Calculations on a hexagonal AuSn(101̄0)/orthorhombic CaZrO₃(010) stack with r2SCAN+rVV10 with HSE06 band edges (remark: this method failed a lab check: a barrier's change between two metals on one substrate) yield an n-SBH of 1.54 eV and a p-SBH of 4.09 eV.
Calculations on cubic GaAs(110) on an orthorhombic Sr₃Sn₂O₇(100) substrate, coincidence cell 2 with r2SCAN+rVV10 with HSE06 band edges yield a valence band offset (GaAs relative to Sr₃Sn₂O₇) of 2.28 eV and a conduction band offset (GaAs relative to Sr₃Sn₂O₇) of -0.544 eV.
Calculations on cubic GeTe with r2SCAN+D4 yield a ΔE_f of -0.01 eV atom⁻¹. In experiments on GeTe (R3m), the formation enthalpy is -7.8 kcal/mol, or -0.169 eV/atom (298 K).
With r2SCAN+rVV10 with HSE06 band edges, we obtain for zinc-blende AlSb(100) on a tetragonal InPS₄(100) substrate a valence band offset (AlSb relative to InPS₄) of 1.55 eV and a conduction band offset (AlSb relative to InPS₄) of -0.361 eV.
With r2SCAN+rVV10, we obtain for a film of cubic HoTe(100) on defect chalcopyrite ZnIn₂Te₄(100) (remark: this method failed a lab check: work of separation) a separation work of 0.738 J/m^2.
With r2SCAN+rVV10 with HSE06 band edges, we obtain for hexagonal BeO(101̄0) on a tetragonal BPO₄(100) substrate a valence band offset (BeO relative to BPO₄) of 4.49 eV and a conduction band offset (BeO relative to BPO₄) of 4.44 eV.
Calculations on a film of hexagonal CaIn₂P₂(101̄0) on cubic GaAs(110) with r2SCAN+rVV10 yield a separation work of 0.374 J/m^2, a shortest interatomic distance across the interface of 2.76 Å and an interface dipole barrier of -0.311 eV.
Calculations on Hf2TiN3 in I4/mmm with r²SCAN yield a crystallographic density D_x of 11.21 g/cm³, an energy above the convex hull of competing phases of 31 meV per atom, a cohesive energy of the solid of 7.19 eV atom⁻¹ and an electronic density of states at the Fermi level N(E_F) of 0.34 per eV per atom.